Crystal  Symmetry  System  Method  Remark  Result
β-Ga2O3  C2/m  vanadium at the Ga position, on the Ga site with 4 O neighbours at a mean 1.84 Å, net spin 0 μB at charge +2 and 1 μB at charge +1, in a metastable form at charge +1  HISS  such values missed their lab check  photon energy of vertical emission on electron capture at charge +2, if radiative 1.80 eV; vertical electron photoionization energy of the defect in charge state +1 4.69 eV
monoclinic ZrO2  P21/c  C on O's site, on the O site with 3 Zr neighbours at a mean 2.09 Å, net spin 2 μB at charge +2 and 1 μB at charge +1, in a metastable form at charge +2  DFT-r2SCAN  one charge is never the lowest (negative U); the host also self-traps holes; such energies were too low in their lab check  Eem for hole capture at q = +1 (vertical, if radiative) 1.05 eV; vertical photoionization energy for hole emission from charge state +2 2.87 eV
wurtzite GaN  P63mc  V_Ga–Ca_Ga complex, net spin 2 μB at charge +2 and 1 μB at charge +1  HISS  the same atoms are lower as another defect; such values missed their lab check  photon energy of vertical emission on electron capture at charge +2, if radiative 2.38 eV; vertical electron photoionization energy of the defect in charge state +1 3.95 eV; Eem for hole capture at q = +1 (vertical, if radiative) 0.11 eV; vertical photoionization energy for hole emission from charge state +2 1.68 eV
HfZrO4  Pc  point defect N_i, net spin 1 μB at charge +2 and 0 μB at charge +1, in a metastable form at charge +1  HISS  the host also self-traps holes; such values missed their lab check  Eem for hole capture at q = +1 (vertical, if radiative) 0.47 eV; vertical photoionization energy for hole emission from charge state +2 4.06 eV
monoclinic HfO2  P21/c  Ti on Hf's site next to interstitial Li, net spin 1 μB at charge +2 and 0 μB at charge +1  HISS  the same atoms are lower as another defect; such values missed their lab check  photon energy of vertical emission on electron capture at charge +2, if radiative 4.41 eV
cubic Y2O3  Ia-3  Ti on Y's site, on the Y site with 6 O neighbours at a mean 2.28 Å, net spin 1 μB at charge +2 and 0 μB at charge +1, in a metastable form at charge +1  DFT-HSE06  such energies were too low in their lab check  photon energy of vertical emission on electron capture at charge +2, if radiative 3.89 eV
alpha-quartz SiO2  P3221  Mg on Si's site next to a vacancy of O, net spin 1 μB at charge +1 and 0 μB at charge 0  HISS  such values missed their lab check  photon energy of vertical emission on electron capture at charge +1, if radiative 5.30 eV; vertical electron photoionization energy of the defect in charge state 0 8.33 eV; Eem for hole capture at q = 0 (vertical, if radiative) 0.64 eV; vertical photoionization energy for hole emission from charge state +1 3.67 eV
bixbyite In2O3  Ia-3  point defect Co_In, on the In site with 6 O neighbours at a mean 2.18 Å, net spin 1 μB at charge +1 and 2 μB at charge 0, in a metastable form at charge 0  DD-r2SCAN  a lower electronic state was found; such values missed their lab check  photon energy of vertical emission on electron capture at charge +1, if radiative 1.01 eV; vertical electron photoionization energy of the defect in charge state 0 2.99 eV